Simulation summary

compound & system & method & remark & minority-minus-majority spin splitting of the valence band maximum (VBM) [eV] & difference in conduction band edge energy between spin channels (minority minus majority) [eV] \\
\hline
substitutionally Ce-doped Zn$_{2}$SnO$_{4}$ (P$_{4122}$) (6.25% of Zn sites, 1.5×10²¹ cm⁻³) & neutral impurity under periodic boundary conditions, site surrounded by 4 O, site-symmetry group 2, cell held at the undoped r2SCAN lattice, without spin-orbit coupling & HSE06 on r2SCAN geometries & not checked against measurements; unreliable, as the coarse k-mesh may polarize the carriers falsely & 0.003 & 0.034 \\
As-site-doped AlAs (F-43m) with 6.8×10²⁰ Ge atoms per cm³ (3.12% of that sublattice) & periodic neutral impurities, r2SCAN lattice of the undoped host, spin-orbit coupling neglected & HSE06 on r2SCAN geometries & not checked against measurements; unreliable, as the coarse k-mesh may polarize the carriers falsely & 0.157 & 0.003 \\